Relaxed structures from a DFT study of Mo on Si's site at the Si core of the Frank partial of vacancy type in SiC (P63mc)

They can include metastable forms and reference structures, such as a clean host or a free molecule. Learned potentials proposed many of the starting structures, and made any amorphous part.

The defect in the dipole's cell (C360MoSi359, net moment 2 μB), relaxed in r2SCAN:
720
Lattice="15.9459 -19.0004 0.0069 16.0182 19.0004 0.1043 0 0 12.3107" pbc="T T T"
C 15.936 -9.072 0.032
Si 19.473 -8.436 0.049
C 21.252 -8.998 0.052
C 14.197 -6.485 0.051
C 19.481 -6.548 0.072
Si 15.983 -5.929 0.069
Si 21.235 -5.869 0.074
C 16.031 -4.059 0.105
C 21.25 -4.003 0.094
C 10.711 -3.705 0.068
Si 17.794 -3.438 0.11
Si 12.55 -3.334 0.104
C 8.989 2.863 0.12
Si 21.245 3.997 0.148
C 10.688 5.602 0.117
Si 7.117 5.744 0.067
C 16.01 5.929 0.123
C 21.274 5.856 0.106
Si 12.457 6.372 0.12
Si 17.77 6.571 0.115
C 7.126 7.652 0.065
C 12.468 8.25 0.097
C 17.769 8.463 0.091
Si 10.66 8.678 0.087
Si 15.992 9.076 0.091
C 10.664 10.559 0.066
C 17.872 -1.565 0.15
C 12.693 -1.51 0.187
Si 10.982 -0.87 0.236
Si 16.133 -0.935 0.161
Si 21.343 -0.918 0.153
C 16.126 0.93 0.193
Si 14.39 1.55 0.208
Si 19.522 1.551 0.225
C 14.294 3.409 0.163
C 19.489 3.423 0.156
Si 10.734 3.744 0.155
Si 16.031 4.056 0.153
C 11.044 0.918 0.295
C 21.248 0.911 0.31
Si 9.224 1.023 0.399
Si 6.356 0.232 1.224
C 4.495 -0.357 1.345
C 25.267 0.454 1.34
C 8 -3.314 1.406
C 2.631 -2.903 1.445
Si 4.459 -2.305 1.418
Si 0.797 0.321 1.429
C 16.782 -16.754 1.469
C 18.617 -14.201 1.52
C 13.231 -14.035 1.5
Si 15.03 -13.487 1.513
Si 20.405 -13.519 1.548
C 15.041 -11.568 1.543
C 9.728 -11.085 1.521
Si 13.286 -10.817 1.537
C 7.945 -8.38 1.501
Si 11.515 -8.142 1.539
C 6.166 -5.671 1.476
Si 7.971 -5.22 1.462
Si 24.225 -1.107 1.534
C 30.912 -0.312 1.548
Si 27.202 0.522 1.485
C 6.349 2.285 1.48
Si 2.663 2.877 1.469
C 20.401 -11.589 1.574
Si 18.607 -10.997 1.562
C 18.598 -9.097 1.581
C 13.266 -8.926 1.556
C 23.925 -8.75 1.6
Si 16.83 -8.456 1.578
Si 22.119 -8.308 1.596
C 16.844 -6.567 1.604
C 22.119 -6.44 1.61
C 11.521 -6.261 1.557
Si 18.61 -5.938 1.614
Si 13.341 -5.829 1.592
Si 23.867 -5.714 1.6
C 18.646 -4.065 1.643
C 13.399 -3.981 1.639
C 23.845 -3.894 1.597
Si 15.183 -3.417 1.65
Si 20.395 -3.407 1.643
Si 9.818 -3.009 1.61
Si 25.499 -2.979 1.59
C 29.125 -2.961 1.581
C 27.364 2.524 1.56
Si 29.186 3.026 1.574
Si 8.038 3.306 1.633
Si 23.875 3.813 1.577
C 8.028 5.216 1.619
C 23.93 5.658 1.591
Si 25.751 6.021 1.607
Si 9.776 6.094 1.647
Si 20.413 6.512 1.643
C 9.797 7.978 1.629
Si 7.982 8.371 1.606
C 15.124 8.42 1.635
C 20.417 8.394 1.621
Si 23.993 8.732 1.609
Si 13.329 8.937 1.632
Si 18.655 9.078 1.625
C 13.32 10.836 1.609
C 18.643 10.976 1.606
Si 11.512 11.294 1.602
Si 22.203 11.42 1.602
Si 16.859 11.631 1.604
C 11.499 13.209 1.59
C 16.844 13.552 1.584
Si 13.226 14.074 1.587
Si 18.641 14.173 1.577
Si 14.981 16.746 1.56
C 15.278 -1.553 1.698
C 20.484 -1.547 1.686
Si 13.551 -0.915 1.724
Si 18.727 -0.938 1.696
Si 16.954 1.562 1.734
C 11.68 3.32 1.706
C 16.894 3.438 1.696
C 22.091 3.362 1.687
Si 13.41 3.988 1.697
Si 18.639 4.057 1.691
C 13.372 5.839 1.663
C 18.64 5.933 1.658
Si 15.125 6.534 1.658
C 9.952 -1.178 1.804
C 13.569 0.927 1.757
C 18.688 0.927 1.755
Si 11.829 1.506 1.808
Si 22.166 1.514 1.869
C 8.766 -0.068 2.046
C 7.284 -0.557 2.611
Si 24.485 1.273 2.829
Si 7.182 -2.507 2.9
Si 3.569 0.305 2.918
C 14.04 -16.693 3.005
Si 15.873 -16.099 3.014
C 15.912 -14.173 3.047
Si 12.38 -13.295 3.044
Si 8.848 -7.843 3.04
C 8.834 -5.944 3.019
Si 5.314 -4.945 3.007
C 5.348 -3.002 2.967
C 1.725 -0.326 2.957
C 3.586 2.237 3
Si 5.404 2.907 3.027
Si 17.712 -13.557 3.063
C 17.716 -11.637 3.094
C 12.382 -11.38 3.071
Si 15.942 -10.969 3.087
Si 21.264 -10.887 3.122
Si 10.637 -10.561 3.062
C 15.936 -9.073 3.109
C 21.252 -8.998 3.129
C 10.601 -8.671 3.072
Si 14.179 -8.364 3.102
Si 19.473 -8.436 3.127
Si 24.799 -8.045 3.14
C 14.197 -6.486 3.128
C 19.482 -6.548 3.149
C 24.801 -6.173 3.138
Si 15.983 -5.929 3.146
Si 10.663 -5.568 3.095
Si 26.524 -5.272 3.134
C 10.711 -3.704 3.145
Si 22.992 -3.32 3.135
C 26.495 -3.341 3.128
Si 28.165 -2.343 3.104
C 23.155 -1.423 3.108
C 28.068 -0.273 3.056
Si 29.967 0.353 3.077
C 24.695 3.094 3.091
Si 26.543 3.327 3.111
C 5.382 4.87 3.08
C 26.598 5.252 3.137
Si 7.117 5.744 3.144
Si 23.071 6.337 3.139
C 7.126 7.652 3.142
C 23.075 8.211 3.146
C 10.664 10.559 3.143
C 21.305 10.851 3.143
C 15.977 10.977 3.147
Si 14.177 11.545 3.144
Si 19.539 11.588 3.141
C 14.153 13.482 3.127
C 19.531 13.507 3.12
Si 15.933 14.182 3.12
C 15.91 16.112 3.1
Si 17.733 16.749 3.086
Si 21.237 -5.868 3.152
C 16.031 -4.059 3.183
C 21.254 -4.002 3.172
Si 17.794 -3.438 3.188
Si 12.55 -3.334 3.182
C 17.871 -1.565 3.229
Si 16.132 -0.935 3.24
Si 21.359 -0.914 3.227
C 8.989 2.863 3.198
C 14.293 3.409 3.241
C 19.491 3.422 3.232
Si 10.734 3.744 3.232
Si 21.247 3.992 3.222
Si 16.031 4.056 3.231
C 10.688 5.602 3.194
C 16.01 5.929 3.201
C 21.274 5.854 3.183
Si 12.457 6.372 3.197
Si 17.769 6.571 3.193
C 12.468 8.249 3.175
C 17.769 8.463 3.168
Si 10.66 8.677 3.165
Si 21.32 8.961 3.156
Si 15.992 9.075 3.169
C 12.693 -1.509 3.265
Si 10.982 -0.87 3.314
C 16.123 0.93 3.273
Si 14.388 1.55 3.286
Si 19.54 1.552 3.298
C 11.045 0.918 3.373
C 21.279 0.917 3.376
Si 9.224 1.024 3.477
Si 6.357 0.232 4.301
C 4.497 -0.357 4.423
C 25.26 0.459 4.42
C 16.782 -16.754 4.547
Si 7.971 -5.22 4.54
C 8 -3.314 4.484
C 2.632 -2.903 4.522
Si 4.46 -2.305 4.495
Si 0.793 0.322 4.504
Si 2.664 2.877 4.547
C 18.616 -14.201 4.598
C 13.231 -14.037 4.579
Si 15.03 -13.488 4.591
Si 20.405 -13.52 4.626
C 15.041 -11.569 4.62
C 9.729 -11.093 4.596
Si 18.607 -10.997 4.64
Si 13.285 -10.82 4.614
C 13.266 -8.928 4.633
C 7.946 -8.38 4.578
Si 11.515 -8.141 4.616
C 11.521 -6.26 4.634
C 6.167 -5.671 4.554
C 29.115 -2.941 4.646
Si 24.229 -1.106 4.614
C 30.898 -0.31 4.618
Si 27.189 0.531 4.559
C 6.349 2.285 4.557
C 27.363 2.522 4.641
Si 14.977 16.75 4.634
C 20.401 -11.59 4.652
C 18.598 -9.097 4.659
C 23.925 -8.751 4.678
Si 16.83 -8.457 4.655
Si 22.119 -8.309 4.673
C 16.845 -6.567 4.682
C 22.119 -6.44 4.688
Si 18.611 -5.938 4.692
Si 13.341 -5.829 4.669
Si 23.867 -5.715 4.677
C 18.647 -4.064 4.72
C 13.399 -3.981 4.716
C 23.846 -3.894 4.674
Si 15.183 -3.417 4.728
Si 20.397 -3.406 4.719
Si 9.818 -3.009 4.688
Si 25.499 -2.979 4.669
Si 29.186 3.026 4.653
Si 8.038 3.306 4.71
Si 23.874 3.804 4.651
C 8.029 5.216 4.696
C 23.93 5.652 4.664
C 13.372 5.839 4.741
C 18.639 5.932 4.735
Si 25.752 6.008 4.679
Si 9.777 6.094 4.725
Si 15.125 6.534 4.736
Si 20.412 6.513 4.718
C 9.797 7.978 4.706
Si 7.982 8.371 4.683
C 15.124 8.42 4.712
C 20.416 8.394 4.698
Si 23.993 8.731 4.685
Si 13.329 8.936 4.709
Si 18.655 9.078 4.703
C 13.32 10.834 4.686
C 18.643 10.976 4.684
Si 11.512 11.293 4.68
Si 22.203 11.42 4.679
Si 16.86 11.63 4.682
C 11.498 13.209 4.667
C 16.846 13.551 4.661
Si 13.222 14.079 4.659
Si 18.642 14.173 4.654
C 15.277 -1.553 4.776
C 20.491 -1.544 4.759
Si 13.551 -0.915 4.802
Si 18.731 -0.937 4.77
C 13.569 0.926 4.835
C 18.696 0.927 4.827
Si 16.958 1.562 4.809
C 11.68 3.32 4.784
C 16.895 3.438 4.773
C 22.089 3.363 4.765
Si 13.41 3.988 4.775
Si 18.639 4.057 4.766
C 9.952 -1.178 4.882
Si 11.829 1.506 4.887
Si 22.166 1.517 4.953
C 8.766 -0.068 5.124
C 7.284 -0.558 5.689
Si 24.475 1.277 5.9
C 5.348 -3.002 6.045
Si 7.182 -2.508 5.978
C 1.725 -0.326 6.03
Si 3.569 0.305 5.994
C 14.039 -16.693 6.084
Si 15.872 -16.099 6.092
C 15.912 -14.173 6.125
Si 17.711 -13.557 6.14
Si 12.38 -13.295 6.123
C 12.382 -11.38 6.149
Si 10.637 -10.561 6.137
C 10.601 -8.671 6.148
Si 8.848 -7.843 6.117
C 8.834 -5.945 6.096
Si 5.314 -4.945 6.085
C 28.063 -0.272 6.115
C 3.586 2.237 6.077
Si 5.404 2.907 6.105
C 17.716 -11.638 6.171
Si 15.942 -10.969 6.165
Si 21.264 -10.887 6.199
C 15.936 -9.073 6.186
C 21.252 -8.999 6.207
Si 14.179 -8.364 6.178
Si 19.473 -8.436 6.204
Si 24.799 -8.046 6.218
C 14.197 -6.486 6.205
C 19.482 -6.548 6.227
C 24.802 -6.176 6.214
Si 15.983 -5.929 6.224
Si 21.236 -5.868 6.23
Si 10.663 -5.568 6.173
Si 26.523 -5.274 6.212
C 21.253 -4.001 6.249
C 10.711 -3.705 6.223
Si 22.992 -3.321 6.212
C 26.495 -3.342 6.206
Si 28.163 -2.344 6.179
C 23.154 -1.424 6.184
Si 29.966 0.353 6.153
C 24.693 3.096 6.168
Si 26.54 3.328 6.189
C 5.382 4.87 6.157
C 26.598 5.252 6.214
Si 7.117 5.744 6.222
Si 23.071 6.339 6.213
C 7.126 7.652 6.22
C 23.075 8.212 6.222
C 17.769 8.463 6.246
Si 10.66 8.677 6.242
Si 21.32 8.961 6.232
Si 15.992 9.075 6.246
C 10.664 10.558 6.221
C 21.305 10.85 6.221
C 15.977 10.977 6.225
Si 14.177 11.544 6.219
Si 19.539 11.588 6.219
C 14.153 13.482 6.198
C 19.531 13.507 6.197
Si 15.933 14.182 6.195
C 15.909 16.111 6.173
Si 17.732 16.749 6.162
C 16.032 -4.059 6.26
Si 17.795 -3.438 6.265
Si 12.55 -3.334 6.259
C 17.873 -1.564 6.304
C 12.693 -1.51 6.343
Si 16.133 -0.935 6.316
Si 21.358 -0.915 6.304
C 16.128 0.93 6.349
C 8.989 2.863 6.276
C 14.294 3.409 6.318
C 19.489 3.423 6.309
Si 10.734 3.744 6.31
Si 21.242 3.998 6.296
Si 16.032 4.056 6.308
C 10.688 5.602 6.272
C 16.01 5.929 6.279
C 21.273 5.858 6.258
Si 12.457 6.371 6.275
Si 17.77 6.571 6.27
C 12.468 8.249 6.253
Si 10.982 -0.87 6.392
Si 14.391 1.55 6.364
Si 19.537 1.552 6.374
C 11.044 0.918 6.45
C 21.273 0.917 6.453
Si 9.224 1.024 6.554
Si 6.356 0.232 7.379
C 4.495 -0.357 7.5
C 25.249 0.458 7.494
C 16.782 -16.754 7.625
C 6.166 -5.671 7.631
Si 7.971 -5.22 7.617
C 8 -3.314 7.562
C 2.631 -2.903 7.599
Si 4.459 -2.305 7.573
Si 0.796 0.321 7.578
Si 27.181 0.53 7.625
C 6.349 2.285 7.635
Si 2.663 2.877 7.625
C 18.617 -14.201 7.675
C 13.229 -14.036 7.658
Si 15.029 -13.488 7.669
Si 20.405 -13.52 7.703
C 15.041 -11.569 7.698
C 20.401 -11.59 7.729
C 9.728 -11.085 7.671
Si 18.607 -10.998 7.717
Si 13.286 -10.818 7.691
C 18.598 -9.097 7.736
C 13.266 -8.926 7.71
Si 16.83 -8.456 7.732
C 7.945 -8.38 7.656
Si 11.515 -8.142 7.694
C 11.521 -6.261 7.712
Si 13.341 -5.829 7.747
C 23.846 -3.899 7.749
Si 25.498 -2.981 7.748
C 29.124 -2.961 7.712
Si 24.223 -1.111 7.693
C 30.909 -0.312 7.687
C 27.36 2.523 7.721
Si 29.184 3.025 7.734
Si 23.868 3.817 7.723
C 23.928 5.661 7.738
C 11.498 13.208 7.744
C 16.844 13.552 7.738
Si 13.225 14.072 7.732
Si 18.641 14.173 7.731
Si 14.98 16.746 7.708
C 23.925 -8.751 7.756
Si 22.118 -8.309 7.751
C 16.845 -6.567 7.759
C 22.118 -6.441 7.765
Si 18.61 -5.938 7.769
Si 23.868 -5.718 7.754
C 18.646 -4.065 7.797
C 13.399 -3.981 7.794
Si 15.183 -3.417 7.805
Si 20.396 -3.406 7.796
Si 9.818 -3.009 7.765
C 20.486 -1.544 7.835
Si 18.729 -0.937 7.847
Si 8.038 3.306 7.788
C 22.083 3.373 7.838
Si 18.64 4.056 7.845
C 8.028 5.216 7.774
C 13.372 5.839 7.819
C 18.641 5.932 7.813
Si 25.749 6.021 7.752
Si 9.776 6.094 7.802
Si 15.125 6.534 7.814
Si 20.413 6.513 7.797
C 9.797 7.978 7.784
Si 7.982 8.371 7.761
C 15.124 8.42 7.79
C 20.417 8.395 7.776
Si 23.993 8.732 7.762
Si 13.329 8.937 7.787
Si 18.655 9.078 7.78
C 13.32 10.836 7.763
C 18.643 10.976 7.762
Si 11.512 11.293 7.757
Si 22.203 11.42 7.757
Si 16.859 11.63 7.759
C 15.278 -1.553 7.853
Si 13.551 -0.915 7.879
C 13.569 0.926 7.912
C 18.7 0.928 7.907
Si 16.96 1.562 7.888
C 11.68 3.32 7.861
C 16.896 3.438 7.851
Si 13.41 3.988 7.852
C 9.951 -1.178 7.96
Si 11.829 1.506 7.964
Si 22.154 1.528 8.022
C 8.766 -0.068 8.202
C 7.283 -0.558 8.767
Si 24.426 1.307 8.934
C 5.347 -3.002 9.123
Si 7.182 -2.508 9.056
C 28.119 -0.351 9.137
C 1.723 -0.326 9.109
Si 3.568 0.305 9.072
C 14.035 -16.695 9.163
Si 15.871 -16.099 9.17
C 15.912 -14.172 9.203
Si 17.712 -13.557 9.217
Si 12.381 -13.287 9.2
C 17.717 -11.637 9.248
C 12.384 -11.374 9.226
Si 15.943 -10.967 9.242
Si 10.636 -10.56 9.215
C 10.601 -8.67 9.226
Si 8.848 -7.843 9.195
C 8.834 -5.944 9.174
Si 5.314 -4.945 9.163
Si 28.18 -2.372 9.245
C 23.134 -1.448 9.25
Si 29.979 0.344 9.227
C 3.586 2.237 9.155
Si 5.404 2.907 9.182
C 24.688 3.113 9.234
C 5.382 4.87 9.235
Si 17.731 16.749 9.24
Si 21.264 -10.887 9.277
C 15.936 -9.072 9.263
C 21.252 -8.998 9.285
Si 14.179 -8.363 9.256
Si 19.473 -8.437 9.282
Si 24.799 -8.045 9.297
C 14.197 -6.485 9.283
C 19.48 -6.549 9.305
C 24.801 -6.173 9.294
Si 15.983 -5.929 9.301
Si 21.235 -5.871 9.307
Si 10.662 -5.568 9.25
Si 26.523 -5.274 9.291
C 16.031 -4.059 9.338
C 21.25 -4.007 9.326
C 10.711 -3.705 9.301
Si 17.794 -3.438 9.343
Si 12.55 -3.334 9.337
Si 22.986 -3.331 9.284
C 26.496 -3.344 9.283
Si 26.529 3.365 9.257
C 26.594 5.278 9.283
C 10.688 5.602 9.35
Si 7.117 5.744 9.3
C 21.274 5.857 9.339
Si 23.072 6.339 9.292
Si 17.77 6.571 9.348
C 7.126 7.652 9.298
C 12.468 8.25 9.33
C 23.076 8.212 9.3
C 17.769 8.463 9.324
Si 10.66 8.677 9.32
Si 21.321 8.961 9.311
Si 15.992 9.076 9.324
C 10.664 10.559 9.299
C 21.305 10.851 9.299
C 15.976 10.977 9.302
Si 14.177 11.546 9.298
Si 19.539 11.588 9.297
C 14.152 13.484 9.278
C 19.53 13.507 9.275
Si 15.932 14.182 9.273
C 15.908 16.111 9.251
C 17.872 -1.565 9.382
C 12.693 -1.51 9.42
Si 16.132 -0.935 9.393
Si 21.352 -0.918 9.38
C 16.125 0.93 9.425
Si 14.39 1.55 9.44
C 8.989 2.863 9.353
C 14.294 3.409 9.396
C 19.492 3.423 9.389
Si 10.734 3.744 9.388
Si 21.245 3.998 9.376
Si 16.032 4.056 9.386
C 16.011 5.929 9.356
Si 12.457 6.372 9.353
Si 10.982 -0.87 9.469
C 11.044 0.918 9.528
C 21.29 0.918 9.541
Si 19.543 1.553 9.457
Si 9.224 1.023 9.632
Si 6.356 0.232 10.456
C 25.037 0.495 10.544
C 8 -3.314 10.639
C 4.494 -0.357 10.578
C 16.781 -16.755 10.702
C 13.239 -14.019 10.734
Si 15.034 -13.48 10.746
C 7.945 -8.38 10.734
C 6.166 -5.671 10.709
Si 7.971 -5.22 10.695
C 2.63 -2.902 10.677
Si 4.458 -2.305 10.651
Si 0.794 0.32 10.659
Mo 27.11 0.523 10.71
C 6.349 2.285 10.713
Si 2.663 2.877 10.702
C 18.616 -14.201 10.753
Si 20.405 -13.52 10.781
C 15.045 -11.563 10.776
C 20.401 -11.59 10.807
C 9.729 -11.086 10.751
Si 18.607 -10.998 10.795
Si 13.288 -10.816 10.769
C 18.598 -9.098 10.814
C 13.267 -8.924 10.788
C 23.925 -8.751 10.834
Si 16.83 -8.456 10.81
Si 22.119 -8.308 10.829
Si 11.515 -8.141 10.772
C 16.844 -6.567 10.837
C 22.12 -6.438 10.843
C 11.521 -6.26 10.79
Si 18.61 -5.938 10.847
Si 13.341 -5.829 10.825
Si 23.869 -5.711 10.834
C 23.847 -3.886 10.83
Si 9.818 -3.009 10.843
Si 25.506 -2.966 10.826
C 29.12 -2.954 10.802
Si 24.166 -1.117 10.767
C 30.904 -0.315 10.773
C 27.348 2.649 10.801
Si 29.184 3.042 10.81
Si 23.877 3.81 10.806
C 23.93 5.656 10.82
Si 25.751 6.02 10.836
Si 7.982 8.371 10.839
Si 23.993 8.732 10.841
C 13.321 10.836 10.841
C 18.643 10.976 10.839
Si 11.512 11.293 10.835
Si 22.203 11.42 10.835
Si 16.859 11.631 10.837
C 11.499 13.208 10.822
C 16.844 13.552 10.816
Si 13.224 14.076 10.815
Si 18.64 14.173 10.809
Si 14.978 16.746 10.789
C 18.645 -4.065 10.875
C 13.399 -3.981 10.871
Si 15.183 -3.417 10.883
Si 20.395 -3.408 10.873
C 15.278 -1.553 10.931
C 20.485 -1.546 10.914
Si 18.728 -0.938 10.925
Si 8.038 3.306 10.866
C 11.68 3.32 10.939
C 16.895 3.438 10.928
C 22.089 3.367 10.922
Si 13.41 3.988 10.93
Si 18.64 4.057 10.924
C 8.028 5.216 10.852
C 13.372 5.839 10.896
C 18.64 5.932 10.891
Si 9.776 6.094 10.88
Si 15.125 6.534 10.891
Si 20.413 6.513 10.876
C 9.797 7.978 10.862
C 15.124 8.42 10.868
C 20.417 8.394 10.854
Si 13.329 8.937 10.865
Si 18.655 9.078 10.858
C 9.952 -1.178 11.037
Si 13.551 -0.915 10.957
C 13.569 0.926 10.99
C 18.693 0.927 10.981
Si 11.829 1.506 11.041
Si 16.956 1.562 10.963
Si 22.136 1.53 11.139
C 8.766 -0.068 11.279
C 7.283 -0.557 11.844
Si 7.182 -2.507 12.133
Si 24.431 1.304 12.116
C 14.036 -16.696 12.237
Si 15.87 -16.1 12.246
Si 5.314 -4.945 12.24
C 5.347 -3.002 12.2
C 1.723 -0.326 12.188
Si 3.568 0.305 12.151
C 3.586 2.237 12.233
C 15.913 -14.172 12.28
Si 17.712 -13.557 12.296
Si 12.383 -13.285 12.279
C 17.717 -11.637 12.327
C 12.385 -11.373 12.304
Si 15.943 -10.967 12.321
Si 10.637 -10.56 12.295
C 10.601 -8.67 12.304
Si 14.179 -8.363 12.334
Si 8.848 -7.843 12.273
C 8.834 -5.944 12.252
Si 10.662 -5.568 12.328
C 23.135 -1.428 12.348
Si 29.977 0.34 12.316
Si 5.404 2.907 12.26
C 24.698 3.116 12.328
C 5.382 4.87 12.313
C 15.909 16.111 12.331
Si 17.731 16.749 12.318
Si 21.264 -10.887 12.355
Si 24.799 -8.044 12.373
C 24.802 -6.172 12.371
Si 26.524 -5.272 12.367
Si 22.986 -3.323 12.371
C 26.499 -3.341 12.362
Si 28.184 -2.362 12.353
C 28.125 -0.351 12.355
Si 26.538 3.368 12.355
C 26.597 5.28 12.38
Si 23.073 6.337 12.372
C 23.076 8.211 12.379
Si 21.321 8.961 12.389
C 21.305 10.851 12.376
C 15.976 10.978 12.38
Si 14.177 11.546 12.377
Si 19.539 11.588 12.374
C 14.152 13.484 12.358
C 19.53 13.507 12.353
Si 15.932 14.183 12.352
